First-principles data

Within DFT-r2SCAN, a Hf substitutional on Fe in cubic perovskite SrFeO3 (Pm-3m) (on 1 of 7 sublattice sites) is found to have a density of states within about 0.4 eV of the Fermi level of 0.133 states/eV per atom, a spin polarisation near the Fermi level of -6.35 %, a net spin moment of the cell of 23.81 μB and a largest spin moment on one atom of 3.273 μB.

Within DFT-PBEsol, a Mn substitutional on Cu in AgCuAl6 (Fm-3m) (on 1 of 4 sublattice sites) is found to have a density of states within about 0.4 eV of the Fermi level of 0.403 states/eV per atom, a net spin moment of the cell of 2.495 μB and a largest spin moment on one atom of 2.535 μB.

Within DFT-r2SCAN, Ag4AlGa3Se8 (P1) is found to have a hole mass (harmonic mean over directions) of 0.340 m_e and an energy of mixing from AgAlSe2 and AgGaSe2 in the Pna21 structure of 0.711 meV/atom.

Mg3CdHf4Pt6 (Pm) was studied in PET-MAD-S 1.6 (machine-learned potential), where its shear modulus (Hill average) equals 43.25 GPa, its Young's modulus (Hill average) equals 116.7 GPa, its highest zone-centre vibration of the computed cell equals 317.9 cm⁻¹, its energy of mixing from Mg2Hf2Pt3 and Cd2Hf2Pt3 in the R3m structure equals -0.082 meV/atom, its Poisson's ratio (Hill average) equals 0.349 and its longitudinal speed of sound in a polycrystal equals 3.767 km/s.

Within N12, neutral antisite Al on the Ag sublattice (next to 9 Ag and 3 Al) in Ag3Al (C2/c) (32-atom supercell) is found to have a density of states within about 0.4 eV of the Fermi level of 0.272 states/eV per atom.

Within DFT-PBEsol, Ir8Al(001) (I4/mmm) (film thickness 5.8 Å) is found to have a work function of 5.43 eV.

A neutral Rh vacancy (4-fold site) in Rh5GaS8 (I-4m2) (28-atom cell) was studied in DFT-PBEsol, where its density of states within about 0.4 eV of the Fermi level equals 0.440 states/eV per atom.

A Sr substitutional on Ca (4-fold site) in Ca5Ga3 (Fmmm) (on 1 of 20 sublattice sites) was studied in DFT-PBEsol, where its substitution energy equals 0.20 eV.

Within rVV10, an isolated sheet of CaTlI3 (P21/m) (3 monolayers) is found to have a cleavage energy of 0.29 J/m2.

Within r2SCAN+rVV10, an isolated sheet of Hf2TiSe4Te2 (Cm) (1-layer) (remark: doubtful: it includes the strain energy of another functional's geometry) is found to have a formation energy of -1.20 eV/atom.

GaSiO3(11-20) (P-31m) (film thickness 9.4 Å) was studied in WC, where its ionization energy equals 7.32 eV.

Within PET-OMat-S (machine-learned potential), Lu3ScHfN4 (Cm) is found to have a transverse speed of sound in a polycrystal of 3.224 km/s and an elastic Debye temperature of 438.2 K.

LiTlSe2(110) (I-42d) (film thickness 6.3 Å) was studied in vdW-DF3-opt1, where its electron affinity equals 4.65 eV.

Within DFT-HSE06, Nb2PdSi2(100) (P4/mbm) (film thickness 12.8 Å) (remark: doubtful: it includes the strain energy of another functional's geometry) is found to have a surface energy of 2.54 J/m2.

Within r2SCAN+rVV10, BaCuAlSi2(100) (I-4m2) (film thickness 8.7 Å) is found to have a work function of 3.34 eV.

TaAlCu4 (F-43m) was studied in EAM (force field), where its bulk modulus equals 112 GPa.

Within DFT-r2SCAN, a sheet of GaAl3N3Sb (P3m1) (1 layer) (remark: doubtful: the differences between the cells may be largely numerical noise or rounding) is found to have a work function of 4.68 eV.

Within DFT (LDA), a neutral O vacancy (next to 1 Ti) in Pb3Zr2TiO9 (P3m1) (30-atom cell, from the pure elements) (remark: doubtful: it includes the strain energy of another functional's geometry) is found to have a formation energy of 5.09 eV.

Within DFT-PBEsol, Pt4GaSn (P4/mmm) is found to have a formation energy of -0.39 eV/atom.

KAuCdS2(010) (P2/c) (film thickness 21.4 Å) was studied in vdW-DF-C09, where its electron affinity equals 2.84 eV.

Within rev-vdW-DF2, InSiTe3 (P-31m) is found to have a volume of 31.3 Å³/atom.

Ba2PI (R-3m) was studied in vdW-DF3-opt2 (remark: doubtful: it includes the strain energy of another functional's geometry), where its formation energy equals -1.63 eV/atom.

Within DFT-HSE06, TiPo(11-20) (P63/mmc) (film thickness 3.7 Å) is found to have a calculated band gap of 0.00 eV.

Within DFT-r2SCAN, Cd substituting for In (site 2 of 3) in In3Al3P5As (P1) (1 in 6) is found to have a lattice constant a of 4.019 Å, a lattice constant b of 7.001 Å, a lattice constant c of 10.72 Å, a mean distance from the doped site to its 4 nearest neighbours of 2.556 Å and a change in volume per atom of -0.180 %.

Within TM, Hf2GaC (R-3m) is found to have a density of states within about 0.4 eV of the Fermi level of 0.306 states/eV per atom.

A neutral vacant C site (next to 1 Hf, 3 Nb and 2 Ta) in HfTa2Nb2C5 (C2/m) (relative to the pure elements, supercell of 30 atoms) was studied in DFT-HSE06 (remark: doubtful: it includes the strain energy of another functional's geometry), where its formation energy equals 0.47 eV.

Within RS-DDH, a Ge substitutional on Cu in chalcopyrite CuBSe2 (on 1 of 10 sublattice sites) is found to have a calculated widest gap near the Fermi level of 0.840 eV, a calculated gap between filled and empty levels of 0.339 eV, a net spin moment of the cell of 0.998 μB and a largest spin moment on one atom of 0.236 μB.

Within HSE06+D3(BJ), an In substitutional on Ti in TiSe2 (C2/m) (on 1 of 12 sublattice sites) (remark: doubtful: it includes the strain energy of another functional's geometry) is found to have a substitution energy of 3.21 eV.

Within WC, RhPd4Ni4 (I4/mmm) is found to have a density of states within about 0.2 eV of the Fermi level of 1.407 states/eV per atom, a spin polarisation near the Fermi level of -71.56 % and a largest spin moment on one atom of 0.939 μB.

RuPtNi3Al5 (P4mm) was studied in DFT-HSE06 (remark: doubtful: it includes the strain energy of another functional's geometry), where its formation energy equals -0.85 eV/atom.

Nb2WGe2 (P4/mbm) was studied in DFT-PBEsol, where its elastic Debye temperature equals 412.9 K.

Within r2SCAN+D4, In2AlF6(010) (C2/m) (film thickness 3.6 Å) is found to have a density of states within about 0.2 eV of the Fermi level of 0.059 states/eV per atom.